{"compound": "Ca3Au3Ga2", "space_group": "Cmcm", "method": "r²SCAN", "reflectance (450 nm) [%]": 56, "reflectance (550 nm) [%]": 62, "reflectance (633 nm) [%]": 63, "reflectance (650 nm) [%]": 63}
{"compound": "monoclinic BaAu2Ga5", "space_group": "C2/m", "method": "r²SCAN", "reflectance (450 nm) [%]": 67, "reflectance (550 nm) [%]": 65, "reflectance (633 nm) [%]": 66, "reflectance (650 nm) [%]": 65}
{"compound": "NiPd2Ga8", "space_group": "C2/m", "method": "r²SCAN", "reflectance (450 nm) [%]": 65, "reflectance (550 nm) [%]": 68, "reflectance (633 nm) [%]": 69, "reflectance (650 nm) [%]": 70}
{"compound": "orthorhombic Sr2PtCu2", "space_group": "Immm", "method": "r²SCAN", "reflectance (450 nm) [%]": 43, "reflectance (550 nm) [%]": 43, "reflectance (633 nm) [%]": 47, "reflectance (650 nm) [%]": 48}
{"compound": "rhombohedral HfAu4Al2", "space_group": "R-3m", "method": "r²SCAN", "reflectance (450 nm) [%]": 49, "reflectance (550 nm) [%]": 52, "reflectance (633 nm) [%]": 63, "reflectance (650 nm) [%]": 66}
{"compound": "cubic Pr3Sn", "space_group": "Pm-3m", "method": "r²SCAN", "reflectance (450 nm) [%]": 52, "reflectance (550 nm) [%]": 59, "reflectance (633 nm) [%]": 64, "reflectance (650 nm) [%]": 64}
{"compound": "tetragonal Ba5PbI4", "space_group": "I4/m", "method": "r²SCAN+rVV10", "reflectance (450 nm) [%]": 20, "reflectance (550 nm) [%]": 22, "reflectance (633 nm) [%]": 27, "reflectance (650 nm) [%]": 28}
{"compound": "hexagonal CeIr3B2", "space_group": "P6/mmm", "method": "r²SCAN", "reflectance (450 nm) [%]": 51, "reflectance (550 nm) [%]": 54, "reflectance (633 nm) [%]": 56, "reflectance (650 nm) [%]": 55}
{"compound": "orthorhombic Y2Si", "space_group": "Cmcm", "method": "r²SCAN", "reflectance (450 nm) [%]": 48, "reflectance (550 nm) [%]": 55, "reflectance (633 nm) [%]": 48, "reflectance (650 nm) [%]": 46}
{"compound": "antiperovskite Ti3AlC", "method": "r²SCAN", "reflectance (450 nm) [%]": 56, "reflectance (550 nm) [%]": 55, "reflectance (633 nm) [%]": 49, "reflectance (650 nm) [%]": 48}
{"compound": "orthorhombic ZrAl", "space_group": "Pbcm", "method": "r²SCAN", "reflectance (450 nm) [%]": 49, "reflectance (550 nm) [%]": 53, "reflectance (633 nm) [%]": 54, "reflectance (650 nm) [%]": 54}
{"compound": "tetragonal CaPd4Au8", "space_group": "I4/mmm", "method": "r²SCAN", "reflectance (450 nm) [%]": 50, "reflectance (550 nm) [%]": 52, "reflectance (633 nm) [%]": 53, "reflectance (650 nm) [%]": 55}
{"compound": "orthorhombic ScCoSi2", "space_group": "Pnma", "method": "r²SCAN", "reflectance (450 nm) [%]": 51, "reflectance (550 nm) [%]": 55, "reflectance (633 nm) [%]": 54, "reflectance (650 nm) [%]": 54}
{"compound": "tetragonal CaY4Cu5", "space_group": "P4/mmm", "method": "r²SCAN", "reflectance (450 nm) [%]": 32, "reflectance (550 nm) [%]": 41, "reflectance (633 nm) [%]": 51, "reflectance (650 nm) [%]": 58}
{"compound": "PdCu4Ga4", "space_group": "I4/mmm", "method": "r²SCAN", "reflectance (450 nm) [%]": 62, "reflectance (550 nm) [%]": 68, "reflectance (633 nm) [%]": 72, "reflectance (650 nm) [%]": 73}
{"compound": "tetragonal Ca6AgIn2", "space_group": "P42/mnm", "method": "r²SCAN", "reflectance (450 nm) [%]": 66, "reflectance (550 nm) [%]": 67, "reflectance (633 nm) [%]": 69, "reflectance (650 nm) [%]": 69}